Calculated properties

Formula & Symmetry & Case & Method & Remark & Result \\
\hline
4H-SiC & P63mc & Al on Si's site next to Si on C's site, in its lowest form at each charge & DD-r2SCAN & the pair may not be bound; not checked against measurements & Ω$_{rel}$ for q = -1 with E$_F$ at the valence-band maximum 18.7 Å^3; relaxation volume ΔV$_{rel}$ of the -1 charge state, Fermi energy at the conduction band edge 18.3 Å^3; dE_f/dε_∥ ((001) biaxial strain, tension positive, charge state -1, E$_F$ = E$_{VBM}$) -500 meV/%; rate of change of formation energy with axial tensile strain, stress applied along [100] only, charge -1, electron chemical potential at the valence band maximum -200 meV/% \\
the reaction Rh(hfac)(CO)2* → Rh(CO)2* + hfac* on Rh(211) precovered with 5.6 CH3 per nm² & - & 1.78 nm² cell, hfac: hexafluoroacetylacetonate & RPBE//rev-vdW-DF2 & a lower path may have been missed; only an estimate, as no saddle converged; DFT didn't follow the whole path; the reactant is unbound in this method, so this means little & activation energy from the adsorbed reactant 0.80 eV \\
thermal ALD of CuAl2 on Al/Cu-terminated θ-CuAl2(101) from Cu(dmap)2, then Al(N(CH3)2)3, then H2 & - & doses: 10 Pa for 2 s then 100 Pa for 10 s then 100 Pa for 10 s, with 5 s purges, dmap: 1-dimethylamino-2-propoxide & a mean-field microkinetic model on optB88-vdW//rev-vdW-DF2 (worse than guessing on published processes) & this model missed its lab check; the precursor already loosens a ligand as it lands; the model has no sink for the precursor's carbon, so any that stays limits growth; saturation is unsure, as dense layers rebuild the surface; no growth of CuAl2, with solid C favoured; that may be false, as this functional puts deposition too far uphill; the co-reactant alone keeps depositing its own metal; not yet steady & net Al gain per ALD cycle at a substrate temperature of 300 °C 0.00 atoms/nm²; net Cu gain per ALD cycle at a substrate temperature of 300 °C 0.037 atoms/nm² \\
P21/c ZrO$_2$ with 12.5% of the cations replaced by Tb, charge-balanced by O vacancies at 3.12% site concentration & - & stress-free, one quasi-random Zr28Tb4O62 cell & DFT-HSE06 & not checked against measurements & pseudocubic short-axis length 5.197 Å; length of the middle pseudocubic axis 5.229 Å; longest cell edge in the pseudocubic setting 5.350 Å \\